With DD-PBE0 on HSE06 geometries, we obtain for $\mathrm{Pd_{Ga}}$ in zinc-blende GaAs (F$\bar{4}$3m) (charge 0, spin 3/2, about Td symmetry, nucleus: As with 3 Ga at 2.45 Å and 1 Pd at 2.46 Å, 2.46 Å from the atom with the most spin, mean of 4 alike) (remark: the ground state is unsure) an arsenic-75 quadrupolar coupling constant C$_{Q}$ of 10.5 MHz and a net spin within the atom's Voronoi cell of 0.265 electrons. Calculations on the ($\mathrm{As_{Si}}$–$\mathrm{B_{C}}$) defect complex in 4H-SiC (4H polytype, charge +1, spin 1/2, on the quasi-cubic site of C and the quasi-cubic site of Si, about C1 symmetry, nucleus: As with 3 C at 1.93 Å and 1 B at 1.94 Å, part of the defect, 1.94 Å from the atom with the most spin) with r2SCAN on HSE06 geometries (remark: probably depends on the cell's size) yield an arsenic-75 quadrupolar coupling constant C$_{Q}$ of -105 MHz and a net spin within the atom's Voronoi cell of -0.002 electrons.